First-principles data

compound & space group & system & experimental value & method & remark & result \\
\hline
ScInGa2O6 & R3 & - & - & MS2 & doubtful: it includes the strain energy of another functional's geometry & E_form -2.24 eV per atom \\
CaN2SrZn & Cmcm, #63 & - & - & r2SCAN & doubtful & effective mass of electrons 0.40 m0 \\
BaMnO6SnSr & P3m1, #156 & - & - & PBEsol+U & doubtful: it includes the strain energy of another functional's geometry & enthalpy of mixing ΔH_mix from the P-3m1 end members Ba2MnSnO6 and Sr2MnSnO6 5.062 meV per atom \\
O6Pb2TiZr & Pm, #6 & neutral vacancy on the O sublattice (VO) (next to 2 Zr), 30-atom supercell, referenced to the pure elements & - & PBEsol & - & defect formation energy 5.19 eV \\
Cd4Mg4S4Se3Te & Imm2, #44 & - & - & r²SCAN+rVV10 & - & effective mass of electrons 0.20 m0 \\
Ni2Si & Fmmm, #69 & - & - & PBEsol & - & density of electronic states g(E) within roughly 0.4 eV on either side of the Fermi level 0.474 states/eV per atom \\
Ge3Si5 & Amm2, #38 & neutral vacancy on the Si sublattice (VSi) (next to 4 Si), +4.5% biaxial (001) strain, 32-atom supercell, Ge-rich conditions & - & PBEsol & doubtful & defect formation energy 3.50 eV \\
GeO4Si & Cmmm, #65 & - & - & HSE03 & - & computed energy band gap 4.28 eV \\
GeO4Sn & P2_1/c, #14 & (001) facet, film thickness 7.6 Å & - & SevenNet-0 (machine-learned potential) & - & surface formation energy 1.23 J m⁻² \\
L10 CoPt & P4/mmm & (110) surface, 11.3 Å film & - & PBE & doubtful: it includes the strain energy of another functional's geometry & surface formation energy 2.32 J m⁻² \\
As2Mn3 & C2/m, #12 & (010) facet, film thickness 3.5 Å & - & PBEsol & - & mean nearest-neighbor separation 2.374 Å; vertical distance between the film's topmost and bottommost nuclei 2.927 Å; minimum atomic pair distance r_min 2.337 Å \\
AgPrScZn & P4mm, #99 & - & - & PBEsol & - & magnetic moment per atom 0.63 Bohr magnetons per atom \\
S3TeW2 & P3m1, #156 & neutral vacancy on the S sublattice (VS) (site 3 of 3), 24-atom host supercell & - & LDA & - & computed HOMO-LUMO gap 0.000 eV \\
ClCsITl & P4mm, #99 & (110) facet, film thickness 3.4 Å & - & r²SCAN+D3(BJ) & doubtful: it includes the strain energy of another functional's geometry & surface formation energy 0.15 J m⁻² \\
HfMoN2 & P-6m2, #187 & - & - & PBEsol & - & a 2.975 Å; c-axis lattice parameter 5.514 Å \\
Sr5SbP2O12 & P2/m & - & - & SevenNet-0 (machine-learned potential) & doubtful: the cell and its end members may not have kept one structure & enthalpy of mixing ΔH_mix from the P-1 end members Sr5Sb3O12 and Sr5P3O12 -50.35 meV per atom \\
NiAs-type CrTe & P63/mmc & (10-10) surface, 3.5 Å film & - & CHGNet 0.3.0 (machine-learned potential) & - & surface formation energy 0.36 J m⁻² \\
Al3GaIn2N6 & P3m1, #156 & Si dopant on a N site (SiN) (site 6 of 6), 1 in every 18 substituted & - & PBE & - & substitution energy 4.60 eV \\
Cu2Nb & Fd-3m, #227 & neutral vacancy on the Nb sublattice (VNb), 24-atom host supercell & - & PBEsol & doubtful & density of electronic states g(E) within roughly 0.4 eV on either side of the Fermi level 1.097 states/eV per atom \\
ZrMoTe4 & P21/m & neutral Zr vacancy, 24-atom cell & - & r²SCAN+rVV10 & - & density of electronic states g(E) within roughly 0.4 eV on either side of the Fermi level 0.471 states/eV per atom \\
Na3Cl2I & P-3m1 & neutral H interstitial, under +2.4% of biaxial strain in the (0001) plane (on the ordered crystal's own axes), 24-atom cell & - & PBE & - & computed largest energy gap near the Fermi level 1.308 eV; computed HOMO-LUMO gap 1.308 eV \\
Al5As2P3 & Cm, #8 & neutral vacancy on the Al sublattice (VAl) (site 2 of 5), 30-atom host supercell & - & PBEsol & - & mean outward relaxation of the nearest neighbours around the defect -0.265 Å; max. displacement of host atoms 0.311 Å \\
orthorhombic GeN2Zn & - & (010) facet, film thickness 9.7 Å & bulk GeN2Zn (Pna21): band gap 3.2 eV & PBE & - & computed smallest valence-to-conduction band gap at the same k-point 1.552 eV \\
AlLi5O4 & Pmmn, #59 & (010) facet, film thickness 12.8 Å & - & r2SCAN & - & computed energy band gap 3.72 eV \\